Compound	Space group	Method	Formation enthalpy [eV/atom]
La4 Ni3 O9	Immm, orthorhombic	r²SCAN+U	-2.72
Hf1 O6 Se2	P2$_{1}$/c, monoclinic	PBE	-1.68